Calculated properties

According to r2SCAN+rVV10//rev-vdW-DF2, H2(ads) on N(CH3)2-precovered Mo(321) with a N(CH3)2 areal density of 3.6 × 10^14 cm⁻² (surface cell area 1.11 nm²) (remark: the same calculation in rev-vdW-DF2 missed its lab check on clean surfaces; an adsorbed state may be short-lived; it may split as it lands) has a ΔE_ads (negative for stable adsorption) of -0.43 eV and an adsorption energy relative to that on the clean surface (positive = destabilized) of 0.14 eV.